DFT results

According to r²SCAN+D3(BJ), monoclinic Bi3SbAs4Se4 (space group No. 8) has a ΔEf of -0.14 eV per atom.

According to r²SCAN, a neutral copper vacancy defect (site 2 of 3) in orthorhombic Pt6AuCu5 (space group No. 71) (periodic cell with 36 atoms) has a density of electronic states g(E) within roughly 0.4 eV on either side of the Fermi level of 0.990 states/eV per atom.